1. GaEt3 adsorbed on amorphous Al2O3 with 7.2 F per nm², coverage 0.90 per nm², intact: rev-vdW-DF2//r²SCAN+rVV10 (remark: not checked against measurements; one small patch, and a learned potential made the glass; the surface is metastable, as it has a lower form; a bond of the surface opens) E_ads (negative for stable adsorption) -0.97 eV
2. surface reaction between (MeCp)* and O* forming cyclo[C(CH₂)CHCHCHCH]* + OH* on Ir (100): harmonic transition-state theory on r²SCAN+rVV10//rev-vdW-DF2 (remark: the same calculation in rev-vdW-DF2 missed its lab check on barriers; the barrier may be too low, as DFT didn't follow the whole path) log10(k_f/s⁻¹) at 200 °C, per site at unit coverages 5.7, log10(k_f/s⁻¹) at 300 °C, per site at unit coverages 6.8, log10(k_f/s⁻¹) at 400 °C, per site at unit coverages 7.6, log10 of the backward rate constant in site⁻¹ s⁻¹ at 300 °C and unit coverages 2.4